First-principles data

β-ZrF4(100), ligand transfer F* + AlCl(CH3)2 → CH3* + AlFCl(CH3), which hands CH3 to a top Zr atom (originally bonded to 6 F; already with 2 CH3 in place of as many F), 1.54 nm² cell by r2SCAN+rVV10 => ZPE contribution to the adsorption energy of the unreacted adsorbed state 0.06 eV
Si-Si bond cleavage in SiH2(SiH3)-SiH3 (a cluster model of silicon) by F⁻ in aqueous solution, 1 further explicit water, etchant at 1 mol/L, associative path by ωB97M-V/SMD//B3LYP-D4 (remark: this method missed its lab check; with so few waters the separated reactants lie too high, so the etchant seems too reactive) => Gibbs free energy of the reactant complex relative to the separated reactants at 25 °C 17.8 kJ mol⁻¹, Gibbs free energy change at 25 °C from the separated reactants to transition state 1 (Si-F bond-forming step) 23.5 kJ mol⁻¹, free-energy difference at 25 °C (first intermediate, an adduct, minus separated reactants) 11.9 kJ mol⁻¹, G(TS2) − G(separated reactants) for the Si–Si bond-breaking step at 25 °C 51.2 kJ mol⁻¹, ΔG(separated reactants → Int2) at 25 °C, with the bond cleaved and a new substituent on the central atom 48.2 kJ mol⁻¹, relative Gibbs energy of IM3 at 25 °C (bond broken, new group bound to the center, separated reactants = 0) 49.4 kJ mol⁻¹
decomposition of chemisorbed or physisorbed AlHCl2 to surface-bound AlCl2 and H on Al/Ir-terminated IrAl(110) by rev-vdW-DF2 (remark: this method missed its lab check; a bond is so stretched that an adsorbate may be little more than its pieces) => reaction barrier measured from the adsorbed reactant 0.19 eV
amorphous WO3 (a proxy for native W oxide) versus amorphous SiO2 at OH surface densities of 4.1 and 4.1 nm⁻² respectively, initial uptake of MoCl5 after the inhibitor butylphosphonic acid (100 Pa; a full layer wherever it stays), precursor at 10 Pa by transition-state theory on r2SCAN+rVV10 (no better than guessing on published processes) (remark: this method missed its lab check on sticking probabilities; first steps on ideal surfaces, not a film's selectivity; one patch of a glass that a learned potential made; the limits are for a further step that takes 1 s or no time; the slab has a lower form; this approach missed its lab check on selectivity; uptake on SiO2 is rough; uptake on oxidised W is rough) => log₁₀ of uptake rate on oxidized W over SiO2 (lower limit, 250 °C) -0.9, log₁₀ of uptake rate on oxidized W over SiO2 (lower limit, 400 °C) -0.1, log₁₀ of uptake rate on oxidized W over SiO2 (lower limit, 550 °C) 0.4, log10(r_ox-W/r_SiO2) upper bound (250 °C) 4.6, log10(r_ox-W/r_SiO2) upper bound (400 °C) 4.3, log10(r_ox-W/r_SiO2) upper bound (550 °C) 3.8
hydroxylated monoclinic ZrO2(-111), with 4.5 bridging OH per nm², reaction HfCp2Me2 → Hf(C5H5)2Me* + Me* (HfCp2Me2 = bis(cyclopentadienyl)dimethylhafnium), 1.33 nm² cell by optB88-vdW//r2SCAN+rVV10 (remark: r2SCAN+rVV10 missed its lab check on barriers; a lower path may exist; includes a rearrangement of the surface) => activation energy from the adsorbed state 0.59 eV
Si2N2O [Cmc21], C on N's site, charge 0, C1 symmetry by r2SCAN => mean C–Si distance (defect C to 3 Si neighbours) 1.805 Å, total magnetic moment (spin contribution) 1 μB
SiO2 on (110) silicon, O atom (bonded to 1 H at 0.99 Å and 2 Si at 1.74 to 1.88 Å; bonded to the added H; 1.0 Å into the amorphous SiO2 from the interface) at interstitial H (charge +1; 1.3 Å into the amorphous SiO2 from the interface) in a stack by HSE06 ΔSCF (remark: atoms' shifts narrowly missed their lab check; one small model of the interface) => O 1s BE shift (reference: mean peak position inside the amorphous SiO2, defect absent) 2.20 eV
MoF6/β-Mo2N(001) (mixed Mo/N termination) by r2SCAN+rVV10//rev-vdW-DF2 (remark: the same calculation in rev-vdW-DF2 missed its lab check; may include the slab's own magnetism) => surface binding energy of the adsorbate, E_b (negative if bound) -5.04 eV, formation energy, ΔE_form, using solid Mo, HF gas and H2 gas as references -6.58 eV
pair of neutral Cu and Ta atoms in vacuum, lowest electronic state found by scalar-relativistic r2SCAN => HOMO eigenvalue at an interatomic distance of 0.35 Å -5.44 eV, HOMO eigenvalue at an interatomic distance of 0.4 Å -7.12 eV, HOMO eigenvalue at an interatomic distance of 0.45 Å -5.86 eV, HOMO eigenvalue at an interatomic distance of 0.5 Å -5.27 eV, HOMO eigenvalue at an interatomic distance of 0.6 Å -4.36 eV, HOMO eigenvalue at an interatomic distance of 0.7 Å -4.94 eV
amorphous oxide with a metal composition of In:Ga:Zn = 3:1:2, O atom (neighbours Ga at 1.87 Å (which has 4 O), In at 2.17 Å (5 O), In at 2.21 Å (6 O); 2.96 Å from the defect) at an O vacancy (charge 0; the missing O was bonded to 1 In, 1 Ga and 2 Zn; nearest metals Ga at 1.7 Å, Zn at 1.8 Å, Zn at 1.9 Å, In at 2.6 Å and Ga at 3.3 Å) by r2SCAN with a full core hole (remark: such values missed their lab check; a learned potential made the glass) => O K-edge absorption onset shift relative to the same atom without the defect -0.24 eV, centre-of-gravity shift of the O K-edge absorption spectrum with respect to the same atom in the defect-free cell -0.25 eV
Cl-covered Si(001)-2×1, neutral C atom on Si's site, 2.36 nm² cell by rev-vdW-DF2//r2SCAN+rVV10 (remark: r2SCAN+rVV10 missed its lab check) => segregation energy from layer 9 to layer 6, negative if favorable -0.03 eV
La4Al5Br2 [Cmmm], r2SCAN structure, axes c < a < b by r2SCAN with spin–orbit coupling + Boltzmann transport with a constant mean free path (remark: not checked against measurements) => transverse Lorentz-force magnetoresistance Δρ/ρ (mean over three axes, B × MFP = 100 T nm) 3.7 %, transverse Lorentz-force magnetoresistance Δρ/ρ (mean over three axes, B × MFP = 1000 T nm) 85 %, ordinary (orbital) longitudinal magnetoresistance averaged over three axes at a field–mean-free-path product of 100 T nm 1.8 %, ordinary (orbital) longitudinal magnetoresistance averaged over three axes at a field–mean-free-path product of 1000 T nm 28 %